{"formula": "ZrPt₂O₆", "sg": "P3̄1m, #162", "xc": "AM05", "calculated VBM–CBM gap [eV]": 1.50}
{"formula": "YTaN₂", "sg": "R3̄m, #166", "xc": "DFT-r2SCAN", "calculated VBM–CBM gap [eV]": 0.00}